DFT results

HfO2 (hafnium oxide) (Pca21), hydrogen-strontium pair (H_{i}–Sr_{Hf}), charge -3, C1 symmetry, atom: the defect's H, with 2 Hf, 4 O and 1 Sr as neighbours
functional: r2SCAN
single-atom spring constant k_max along the stiffest direction with all other atoms clamped: 8.04 eV/Å²
self-force constant along the middle principal axis with the rest of the lattice frozen: 5.99 eV/Å²
smallest eigenvalue of the on-site force-constant matrix with all other atoms held fixed: 4.62 eV/Å²
ΔZPE (H − D, harmonic approximation): 69 meV

HfSiO4 (I41/amd), B on Si's site next to La on Hf's site, charge 0, Cs symmetry, atom: the defect's B, with 4 O as neighbours
functional: r2SCAN
single-atom spring constant k_max along the stiffest direction with all other atoms clamped: 43.4 eV/Å²
self-force constant along the middle principal axis with the rest of the lattice frozen: 38.8 eV/Å²
smallest eigenvalue of the on-site force-constant matrix with all other atoms held fixed: 11.0 eV/Å²

CuAu-I ordered InGaAs2 (P-4m2), Be on Ga's site next to interstitial H, In and Ga in alternate (001) planes (the real alloy is mostly random), charge 0, Cs symmetry, atom: the defect's H, with 1 As and 1 Be as neighbours
functional: r2SCAN
remark: the cell may be too small
single-atom spring constant k_max along the stiffest direction with all other atoms clamped: 15.2 eV/Å²
self-force constant along the middle principal axis with the rest of the lattice frozen: 0.89 eV/Å²
smallest eigenvalue of the on-site force-constant matrix with all other atoms held fixed: 0.63 eV/Å²
ΔZPE (H − D, harmonic approximation): 53 meV

4H-silicon carbide (P63mc), scandium-fluorine pair (Sc_{Si}–F_{C}), 4H polytype, charge +1, Cs symmetry, atom: the defect's F, with 2 Si and 1 Sc as neighbours
functional: r2SCAN
single-atom spring constant k_max along the stiffest direction with all other atoms clamped: 11.9 eV/Å²
self-force constant along the middle principal axis with the rest of the lattice frozen: 5.41 eV/Å²
smallest eigenvalue of the on-site force-constant matrix with all other atoms held fixed: 3.86 eV/Å²